First-principles data

| Formula | Space group | System | Method | Binding energy of a single interstitial H atom [eV] | Excess volume of the cell with one added H atom over the pristine cell [Å^3] | Difference in total cell magnetic moment (with minus without one interstitial H atom) [μ_B] |
|---|---|---|---|---|---|---|
| Ca3Pd13Sb2 | P4/mmm | interstitial H | r2SCAN | 0.59 | 2.0 | 0.00 |
| CaPd6Bi | P4/mmm | interstitial H | r2SCAN | 0.59 | 3.0 | 0.00 |